compound, space group, method, result
Sr2NiAuSn4 intermetallic, Amm2, r²SCAN, interband ε2 (3 eV) 15; interband ε2 (5 eV) 6.5
Cs2Yb2AsP, P4mm, r²SCAN+rVV10, interband ε2 (3 eV) 3.9; interband ε2 (5 eV) 6.6
HfTa3Mn4 intermetallic, P4/mmm, r²SCAN, interband ε2 (0.5 eV) 21; interband ε2 (0.75 eV) 15; interband ε2 (1 eV) 13; interband ε2 (1.25 eV) 12; interband ε2 (1.5 eV) 18; interband ε2 (2 eV) 32
Mg4RhPt3 intermetallic, P4/mmm, r²SCAN, interband ε2 (0.5 eV) 88; interband ε2 (0.75 eV) 69; interband ε2 (1 eV) 44; interband ε2 (1.25 eV) 33; interband ε2 (1.5 eV) 23; interband ε2 (2 eV) 14
scandium tin nitride Sc7Sn3N2, I4/mmm, r²SCAN, interband ε2 (3 eV) 11; interband ε2 (5 eV) 8.8
Sc4Pd2ZnIn intermetallic, R-3m, r²SCAN, interband ε2 (0.5 eV) 34; interband ε2 (0.75 eV) 13; interband ε2 (1 eV) 7.7; interband ε2 (1.25 eV) 8.7; interband ε2 (1.5 eV) 7.1; interband ε2 (2 eV) 7.6
BaMg13 intermetallic, Fm-3c, r²SCAN, interband ε2 (0.5 eV) 167; interband ε2 (0.75 eV) 103; interband ε2 (1 eV) 68; interband ε2 (1.25 eV) 54; interband ε2 (1.5 eV) 39; interband ε2 (2 eV) 15
Sr2MgCu2Zn intermetallic, Ibam, r²SCAN, interband ε2 (3 eV) 5.5; interband ε2 (5 eV) 2.4
titanium aluminum antimonide Ti5AlSb3, P63/mcm, r²SCAN, interband ε2 (3 eV) 12; interband ε2 (5 eV) 12
LaIrGeSi2, I4mm, r²SCAN, interband ε2 (3 eV) 17; interband ε2 (5 eV) 9.5
Nb3ZnN, Cmcm, r²SCAN, interband ε2 (3 eV) 17; interband ε2 (5 eV) 9.2
iron zinc boride Fe6Zn2B, Fm-3m, r²SCAN, interband ε2 (0.5 eV) 61; interband ε2 (0.75 eV) 52; interband ε2 (1 eV) 32; interband ε2 (1.25 eV) 28; interband ε2 (1.5 eV) 30; interband ε2 (2 eV) 19
hafnium zirconium phosphide Hf3Zr4P8, C2/m, r²SCAN, interband ε2 (0.5 eV) 19; interband ε2 (0.75 eV) 14; interband ε2 (1 eV) 10; interband ε2 (1.25 eV) 11; interband ε2 (1.5 eV) 12; interband ε2 (2 eV) 12
AuSn3 intermetallic, I4/mmm, r²SCAN, interband ε2 (3 eV) 6.8; interband ε2 (5 eV) 3.7
Y4SiSbTe2, P2/m, r²SCAN+rVV10, interband ε2 (0.5 eV) 1.1; interband ε2 (0.75 eV) 0.28; interband ε2 (1 eV) 0.33; interband ε2 (1.25 eV) 3.3; interband ε2 (1.5 eV) 7.7; interband ε2 (2 eV) 10
TiNbRu intermetallic, Cmcm, r²SCAN, interband ε2 (3 eV) 27; interband ε2 (5 eV) 14